First-principles data

1. hexagonal Ru4Rh3Ni(11-20) slab [P-6m2], t_film = 6.7 Å: r2SCAN electron work function 4.38 eV
2. tetragonal MgScZr(110) slab [I4mm], t_film = 11.3 Å: r2SCAN electron work function 3.48 eV
3. orthorhombic ZrAgAl(100) slab [Cmcm], t_film = 9.3 Å: r2SCAN electron work function 3.59 eV
4. Zr2CoGa3, (10-10) slab, slab thickness of about 9 Å, surface indexed in the ordered cell: HSE06 electron work function 3.73 eV
5. HfZr2Ag, (110) slab, ~9 Å thick, outermost Zr replaced by Ti: PBEsol electron work function 3.84 eV
6. tetragonal YMn2Si2(100) slab [I4/mmm], t_film = 3.8 Å: HSE12 (remark: doubtful) electron work function 4.07 eV
7. InGeTe3 [P21/m], (100) surface, 11.1 Å film: optB86b-vdW (remark: doubtful) electron work function 4.83 eV
8. rhombohedral AuIn4Sb(11-20) slab [R-3m], t_film = 9.2 Å: HSE12s (remark: doubtful) electron work function 4.14 eV
9. rhombohedral LaIr2PdAl4(10-10) slab [R-3m], t_film = 4.9 Å: HISS electron work function 3.80 eV
10. trigonal Nb10Ge7(10-11) slab [P-31m], t_film = 8.4 Å: r2SCAN electron work function 3.87 eV
11. monoclinic La2Rh2Zn(001) slab [C2/c], t_film = 7.7 Å: PBEsol electron work function 3.60 eV
12. NbPtGe [P-6m2], (11-20) surface, 6.5 Å film: MS-PBEl electron work function 4.42 eV
13. Mg2Y3 [P4/mmm], (101) surface, 10.9 Å film: BEEF-vdW electron work function 3.35 eV
14. tetragonal Rh3BSn(100) slab [P4/mbm], t_film = 11.4 Å: PBEsol electron work function 4.37 eV
15. BaVS3, (110) slab, approximately 11 Å thick: vdW-DF-cx electron work function 3.52 eV
16. orthorhombic ZrMoSi(100) slab [Pnma], t_film = 3.5 Å: PBEsol electron work function 3.44 eV
17. CoPt2Cu [R-3m], (11-20) surface, 13.4 Å film: LDA electron work function 4.99 eV
18. tetragonal CaPtGeSi2(100) slab [I4mm], t_film = 8.5 Å: PBEsol electron work function 4.29 eV
19. cubic AuAgSb(110) slab [F-43m], t_film = 18.2 Å: HSEsol electron work function 4.92 eV
20. monoclinic CuIn3(010) slab [P21/m], t_film = 3.9 Å: HSEsol electron work function 4.19 eV
21. monoclinic Ba2N2F(010) slab [C2/c], t_film = 4.1 Å: r²SCAN+SOC electron work function 1.24 eV
22. tetragonal Pu2Pd2In(100) slab [P4/mbm], t_film = 7.4 Å: r2SCAN (remark: not the ground state) electron work function 3.04 eV
23. monoclinic TaW2Mo4(010) slab [Cm], t_film = 6.3 Å: PBEsol electron work function 4.18 eV
24. tetragonal RaMnSbF(100) slab [P4/nmm], t_film = 9.0 Å: r2SCAN (remark: not the ground state) electron work function 2.49 eV
25. La3Y2, (10-11) film, about 9 Å thick ({733} on the underlying cubic axes): HSE06 electron work function 3.12 eV
26. rhombohedral Sc2SbS(11-20) slab [R3m], t_film = 3.7 Å: r2SCAN electron work function 3.98 eV
27. TiRh8, (110) film, about 11 Å thick ({100} on the underlying cubic axes), with Ru for the outermost Rh: BLYP electron work function 4.55 eV
28. Mg2Zr2Zn, (001) slab, thickness ≈ 10 Å, indices referred to the ordered cell, Hg substituted for the outermost Mg: optB88-vdW electron work function 4.24 eV
29. monoclinic Nb3CN2(010) slab [P21], t_film = 15.6 Å: r2SCAN electron work function 3.48 eV
30. BaPd2Au [R-3m], (10-10) surface, 5.3 Å film: r²SCAN+SOC (remark: doubtful) electron work function 3.37 eV
31. tetragonal Co3Pt4Cu(110) slab [P4/mmm], t_film = 3.8 Å: optB88-vdW electron work function 5.25 eV
32. TiTaNbRh [P4mm], (110) surface, 4.5 Å film: r2SCAN electron work function 4.28 eV